According to transition-state theory on HSE06-D3(BJ)//r2SCAN+rVV10, the etch step (*O)3Si(OH) + HCl(g) → (*O)2SiCl(OH) + *OH (HCl breaking the Si-O back bond) on a-SiO$_{2}$ slab carrying 1.4 free OH per nm² of surface (reaction site: Si, initial bonds to O: 1.62, 1.63, 1.65 and 1.66 Å, bond broken: 1.66 Å, cell area: 1.45 nm²) (remark: r2SCAN+rVV10 missed its lab check on barriers; one patch of a glass that a learned potential made; one site of one small amorphous model; the surface is metastable, as it has a lower form) has a log10 of the elementary-step rate per free surface site in s⁻¹ from the gas at p = 1 Torr and T = 25 °C of -6.3, a log10 of the elementary-step rate per free surface site in s⁻¹ from the gas at p = 1 Torr and T = 250 °C of -2.6, a log10 of the elementary-step rate per free surface site in s⁻¹ from the gas at p = 1 Torr and T = 600 °C of -0.5, a log₁₀[k(25 °C)/s⁻¹] for reaction from the adsorbed complex of -2.2, a log₁₀[k(250 °C)/s⁻¹] for reaction from the adsorbed complex of 4.0 and a log₁₀[k(600 °C)/s⁻¹] for reaction from the adsorbed complex of 7.3.
At the transition-state theory on r2SCAN+rVV10 level, the etch step (*Ge)2(*GeH)Ge(NH2) + HCl(g) → (*Ge)2GeCl(NH2) + *GeH2 (HCl breaking the Ge-Ge dimer bond) on H-Ge(100) surface (2×1, 1 H on each dimer atom) (1.28 nm² surface cell) (remark: this method missed its lab check on barriers; a higher saddle may lie on the way) shows a log10 of the elementary-step rate per free surface site in s⁻¹ from the gas at p = 1 Torr and T = 250 °C of -4.5 and a log10 of the elementary-step rate per free surface site in s⁻¹ from the gas at p = 1 Torr and T = 600 °C of -1.5.
According to transition-state theory on HSE06-D3(BJ)//r2SCAN+rVV10, the reaction Si-H* + PCl3 → Si-PCl2* + HCl (ligand exchange on a hydrogen-ended surface) on Si(100)-2×1 slab with the dangling bond of every dimer atom saturated by one H (1.18 nm² supercell) (remark: not checked against measurements; a lower path may exist) has a common logarithm of the reaction rate in s⁻¹ per open site under 1 Torr of reactant gas at 100 °C of -19.0, a common logarithm of the reaction rate in s⁻¹ per open site under 1 Torr of reactant gas at 200 °C of -14.6, a common logarithm of the reaction rate in s⁻¹ per open site under 1 Torr of reactant gas at 300 °C of -11.7, a common logarithm of the reaction rate in s⁻¹ per open site under 1 Torr of reactant gas at 400 °C of -9.6, a log10(k$_{f}$/s⁻¹) at 100 °C starting from the adsorbed pre-reaction complex of -13.0 and a log10(k$_{f}$/s⁻¹) at 200 °C starting from the adsorbed pre-reaction complex of -7.5.